Formula, Case, Method, Remark, Result
a-Si3N4 with 4.3 NH2/nm² and 4.3 NH/nm², "reaction Ru(tmm)(CO)3 → Ru(tmm)(CO)2* + CO (Ru(tmm)(CO)3 = tricarbonyl(trimethylenemethane)ruthenium) at a full inhibitor layer of hexafluoroacetylacetone (enol) (bound by Hhfac + NH2* → C5HO2F6* + NH3; 1.7 per nm²), less one molecule per cell,, A = 1.16 nm², P = 10 Pa", transition-state theory on ωB97M-V//r2SCAN+rVV10, not checked against measurements; an unconfirmed saddle; its edge-sharing tetrahedra may be unusually reactive; one patch of a glass that a learned potential made; the slab has a lower form; with estimated vibrations, "log10 of the net rate per site in s⁻¹, ignoring competing reactions (150 °C) -12.7; log10 of the net rate per site in s⁻¹, ignoring competing reactions (250 °C) -10.3; log10 of the net rate per site in s⁻¹, ignoring competing reactions (350 °C) -8.7"
a-HfO2 with an OH site density of 6.7 sites/nm², "reaction O-H* + MoO2Cl2 → O-MoO2Cl* + HCl at a full inhibitor layer of (dimethylamino)trimethylsilane (bound by SiMe3(NMe2) + H* → SiC3H9* + C2H7N; 2.5 per nm²), A = 1.19 nm², P = 10 Pa", transition-state theory on optB88-vdW//r2SCAN+rVV10, not checked against measurements; an unconfirmed saddle; one patch of a glass that a learned potential made; with estimated vibrations, "log10 of the net rate per site in s⁻¹, ignoring competing reactions (250 °C) 1.9; log10 of the net rate per site in s⁻¹, ignoring competing reactions (400 °C) 1.3; log10 of the net rate per site in s⁻¹, ignoring competing reactions (550 °C) 1.0"
a-SiO2 with an OH site density of 4.1 sites/nm², "reaction O-H* + Hf(NEtMe)4 → O-Hf(NEtMe)3* + HNEtMe (Hf(NEtMe)4 = tetrakis(ethylmethylamido)hafnium) at a full inhibitor layer of trimethoxy(propyl)silane (bound by Si(nPr)(OMe)3 + H* → SiC5H13O2* + CH4O; 2.8 per nm²), less one molecule per cell,, A = 1.45 nm², P = 10 Pa", transition-state theory on rev-vdW-DF2//r2SCAN+rVV10, "not checked against measurements; crowded by its periodic images; from a constrained structure, not a true saddle; one patch of a glass that a learned potential made; the slab has a lower form; with estimated vibrations", "log10 of the net rate per site in s⁻¹, ignoring competing reactions (150 °C) 0.1; log10 of the net rate per site in s⁻¹, ignoring competing reactions (250 °C) -1.5; log10 of the net rate per site in s⁻¹, ignoring competing reactions (350 °C) -2.5"
clean (110) surface of tungsten, "reaction Ru(tmm)(CO)3 → Ru(tmm)(CO)2* + CO* (Ru(tmm)(CO)3 = tricarbonyl(trimethylenemethane)ruthenium) at a full inhibitor layer of butylphosphonic acid (bound by BuPO3H2 → PC4H10O3* + ½ H2; 5.4 per nm²), A = 1.48 nm², P = 10 Pa", transition-state theory on optB88-vdW//r2SCAN+rVV10, "not checked against measurements; from a constrained structure, not a true saddle; the final products' energy is unknown; the inhibitors move aside, over an unknown barrier; with estimated vibrations", "log10 of the net rate per site in s⁻¹, ignoring competing reactions (150 °C) -99.1; log10 of the net rate per site in s⁻¹, ignoring competing reactions (250 °C) -80.8; log10 of the net rate per site in s⁻¹, ignoring competing reactions (350 °C) -68.3"
a-Al2O3 with an OH site density of 7.2 sites/nm², "reaction [C5H7O2]* + Mo(PhEt)2 → [C5H7O2]Mo(PhEt)* + PhEt (Mo(PhEt)2 = bis(ethylbenzene)molybdenum) at a full inhibitor layer of acetylacetone (enol) (bound by Hacac + OH* → C5H7O2* + H2O; 3.6 per nm²), A = 1.11 nm², P = 10 Pa", transition-state theory on optB88-vdW//r2SCAN+rVV10, "not checked against measurements; crowded by its periodic images; from a constrained structure, not a true saddle; one patch of a glass that a learned potential made; the slab has a lower form; the top may be a constrained point on the way into the layer; the true top may be higher; with estimated vibrations", "log10 of the net rate per site in s⁻¹, ignoring competing reactions (150 °C) -17.9; log10 of the net rate per site in s⁻¹, ignoring competing reactions (250 °C) -14.9; log10 of the net rate per site in s⁻¹, ignoring competing reactions (350 °C) -12.9"
clean TiN(100), "reaction Ru(tmm)(CO)3 → Ru(tmm)(CO)2* + CO* (Ru(tmm)(CO)3 = tricarbonyl(trimethylenemethane)ruthenium) at a full inhibitor layer of trimethoxy(propyl)silane (bound by Si(nPr)(OMe)3 → SiC5H13O2* + CH3O*; 1.7 per nm²), less one molecule per cell,, A = 1.78 nm², P = 10 Pa", transition-state theory on optB88-vdW//r2SCAN+rVV10, "not checked against measurements; the product can fall back, so it assumes a further step that takes 1 s; with estimated vibrations", "log10 of the net rate per site in s⁻¹, ignoring competing reactions (150 °C) -6.5; log10 of the net rate per site in s⁻¹, ignoring competing reactions (250 °C) -5.4; log10 of the net rate per site in s⁻¹, ignoring competing reactions (350 °C) -6.5"
clean (0001) surface of ruthenium, "reaction MoCl5 → MoCl5* (between the inhibitors) at a full inhibitor layer of ethanol (bound by EtOH → C2H5O* + ½ H2; 5.7 per nm²), A = 1.57 nm², P = 10 Pa", transition-state theory on optB88-vdW//r2SCAN+rVV10, "not checked against measurements; from a constrained structure, not a true saddle; the adsorbed precursor is ionized, so this holds only at about one per cell; the inhibitors move aside, over an unknown barrier; the top may be a constrained point on the way into the layer; with estimated vibrations", "log10 of the net rate per site in s⁻¹, ignoring competing reactions (250 °C) 4.1; log10 of the net rate per site in s⁻¹, ignoring competing reactions (400 °C) 2.0; log10 of the net rate per site in s⁻¹, ignoring competing reactions (550 °C) -1.0"